Simulation summary

Task: estimate the rVV10 result for a bromine atom occupying a tellurium lattice site (site 6 of 7) in ScGeSb3Te7 (P3m1) (1-in-28 replacement).
Answer: substitution energy E_sub -0.53 eV

Task: estimate the mBEEF result for a lead atom occupying a tin lattice site in Ag3In4Sn intermetallic (P3m1) (1-in-4 replacement) (remark: doubtful: the cells may differ in a second way, such as a distortion that only some of them made, so their differences needn't come from the stated change).
Answer: density of electronic states g(E) within roughly 0.4 eV on either side of the Fermi level 0.369 states/eV per atom